Computed values

[r2SCAN+rVV10] InZrN2 [P4/mmm], on the lattice of YZrN2: electronic density of states near the Fermi level (within about 0.2 eV) = 0.287 states/eV per atom, Fermi velocity averaged over the Fermi surface = 7.861 10⁵ m/s
[DFT-r2SCAN] Bi3Ga3Au4 [P3m1]: electronic density of states near the Fermi level (within about 0.2 eV) = 0.389 states/eV per atom, elastic constant C11 = 97.60 GPa, elastic constant C12 = 72.37 GPa, elastic constant C13 = 60.01 GPa, elastic constant C33 = 79.69 GPa, elastic constant C44 = 0.13 GPa
[DFT-r2SCAN] Hf2CrMn [Fm-3m], -1% uniaxial strain along [111]: electronic density of states near the Fermi level (within about 0.2 eV) = 0.589 states/eV per atom, Fermi velocity averaged over the Fermi surface = 3.515 10⁵ m/s, spin polarization near EF = -73.07 %, highest spin moment of any atom = 2.863 μ_B, energy difference ΔE with respect to the unstrained lattice = 0.865 meV per atom, longitudinal stress in uniaxial tension (+) or compression (−) = -1.664 GPa
[DFT-r2SCAN] GaNb3N [Cmcm], +1.6% isotropic strain within the (001) plane: electronic density of states near the Fermi level (within about 0.2 eV) = 0.469 states/eV per atom, energy difference ΔE with respect to the unstrained lattice = 8.399 meV per atom, average in-plane stress (σxx + σyy)/2 (tensile > 0) = 5.640 GPa
[OFR2] Ag (elemental silver) [Im-3m], +1.2% uniaxial strain parallel to [001]: electronic density of states near the Fermi level (within about 0.2 eV) = 0.278 states/eV per atom, Fermi velocity averaged over the Fermi surface = 13.85 10⁵ m/s, energy difference ΔE with respect to the unstrained lattice = -1.426 meV per atom, longitudinal stress in uniaxial tension (+) or compression (−) = -1.365 GPa
[DFT-PBEsol] Ga4Zn2ZrHf [I4/mmm], +1% isotropic strain within the (110) plane: electronic density of states near the Fermi level (within about 0.2 eV) = 0.264 states/eV per atom, energy difference ΔE with respect to the unstrained lattice = 2.332 meV per atom, average in-plane stress (σxx + σyy)/2 (tensile > 0) = 2.336 GPa
[LDA (VWN)] Rh4MoAl5 [P4/mmm]: electronic density of states near the Fermi level (within about 0.2 eV) = 0.535 states/eV per atom, highest spin moment of any atom = 0.008 μ_B
[DFT-HSE06] MoV2Ge2 [P4/mbm], +2% isotropic strain within the (110) plane: electronic density of states near the Fermi level (within about 0.2 eV) = 0.540 states/eV per atom, energy difference ΔE with respect to the unstrained lattice = 11.99 meV per atom, average in-plane stress (σxx + σyy)/2 (tensile > 0) = 6.570 GPa
[optB88-vdW] CsRbIrCl4Br2 [I-4m2], +3.6% biaxial strain in the (001) plane (remark: doubtful: the smearing may have much effect on the result): electronic density of states near the Fermi level (within about 0.2 eV) = 1.140 states/eV per atom, highest spin moment of any atom = 0.000 μ_B
[DFT-HSE06] ZnAsP [P3m1]: electronic density of states near the Fermi level (within about 0.2 eV) = 0.248 states/eV per atom, Fermi velocity averaged over the Fermi surface = 10.53 10⁵ m/s
[DFT-r2SCAN] Ni7Mo [Fm-3m], -1.5% isotropic strain within the (001) plane: electronic density of states near the Fermi level (within about 0.2 eV) = 1.031 states/eV per atom, spin polarization near EF = -32.72 %, highest spin moment of any atom = 0.899 μ_B, energy difference ΔE with respect to the unstrained lattice = 4.221 meV per atom, average in-plane stress (σxx + σyy)/2 (tensile > 0) = -4.113 GPa
[r2SCAN+SOC] AlPtW2Mo3Ti [Pm]: electronic density of states near the Fermi level (within about 0.2 eV) = 0.924 states/eV per atom
[DFT-HSE06] B20 chromium monosilicide: electronic density of states near the Fermi level (within about 0.2 eV) = 0.426 states/eV per atom
[DFT-HSE06] InCuPd4 [F-43m], with the lattice vectors of Ni4CuIn: electronic density of states near the Fermi level (within about 0.2 eV) = 0.412 states/eV per atom
[HSE12] HfAuZn4 [P6/mmm]: electronic density of states near the Fermi level (within about 0.2 eV) = 0.266 states/eV per atom
[DFT-PBEsol] Al2Cd3Sr [P6/mmm], with the lattice vectors of SrAg3Al2: electronic density of states near the Fermi level (within about 0.2 eV) = 0.305 states/eV per atom, Hill shear modulus = 42.86 GPa, Young's modulus (Voigt–Reuss–Hill average) = 111.3 GPa, elastic constant C11 = 138.8 GPa, elastic constant C12 = 54.50 GPa, elastic constant C13 = 68.32 GPa
[DFT-r2SCAN] Al2PtIrMg4 [P-6m2], -1% isotropic strain within the (0001) plane: electronic density of states near the Fermi level (within about 0.2 eV) = 0.385 states/eV per atom, energy difference ΔE with respect to the unstrained lattice = 2.835 meV per atom, average in-plane stress (σxx + σyy)/2 (tensile > 0) = -2.694 GPa
[DFT (LDA)] TiSe2 (titanium diselenide) [R-3m]: electronic density of states near the Fermi level (within about 0.2 eV) = 0.329 states/eV per atom, Fermi velocity averaged over the Fermi surface = 4.506 10⁵ m/s, Hill shear modulus = 14.14 GPa, Young's modulus (Voigt–Reuss–Hill average) = 38.32 GPa, elastic constant C11 = 119.5 GPa, elastic constant C12 = 28.27 GPa
[r2SCAN-L] Ga2Al4IrCe [P4/mmm], 6 GPa: electronic density of states near the Fermi level (within about 0.2 eV) = 0.781 states/eV per atom
[DFT-r2SCAN] Ga2NiCo4Ru [R-3m], with the lattice vectors of RuCo4NiAl2: electronic density of states near the Fermi level (within about 0.2 eV) = 0.262 states/eV per atom, spin polarization near EF = 44.04 %, highest spin moment of any atom = 1.607 μ_B
[LAK] NbN (niobium mononitride) [Fm-3m], with the lattice vectors of HfN (remark: doubtful): electronic density of states near the Fermi level (within about 0.2 eV) = 0.501 states/eV per atom
[r2SCAN+SOC] PbCu6 [R-3m]: electronic density of states near the Fermi level (within about 0.2 eV) = 0.296 states/eV per atom
[DFT (LDA)] TaSnTiS6 [R3]: electronic density of states near the Fermi level (within about 0.2 eV) = 0.204 states/eV per atom
[AM05] Ni2PtAl3 [P3m1]: electronic density of states near the Fermi level (within about 0.2 eV) = 0.500 states/eV per atom